| crystal | case | theory | remark | result |
|---|---|---|---|---|
| reaction Ru(Me-amd)* + H* → Ru* + HMe-amd* on Al-terminated RuAl(100) | HMe-amd: N,N'-dimethylacetamidine, Me-amd: N,N'-dimethylacetamidinate | rev-vdW-DF2 | the saddle is only one stage's, and another may be higher; a lower path, on which other bonds change too, may exist; DFT didn't follow the whole path | Ru-N bond length in the transition state (breaking bond) 2.30 Å; N···H distance in the TS geometry (bond making) 1.47 Å; imaginary frequency of the transition state (magnitude, rigid slab) 1443 1/cm; q_Bader(ads) at the TS -2.55 e; change in forward activation energy on including zero-point energy -0.05 eV |
| reaction Ru(Me-amd)2* → Ru(Me-amd)* + Me-amd* on Ru(10-11) | Me-amd: N,N'-dimethylacetamidinate | rev-vdW-DF2 | a much lower path may exist; DFT didn't follow the whole path | Ru-N bond length in the transition state (breaking bond) 2.95 Å; imaginary frequency of the transition state (magnitude, rigid slab) 124 1/cm; q_Bader(ads) at the TS -0.77 e; change in forward activation energy on including zero-point energy -0.06 eV |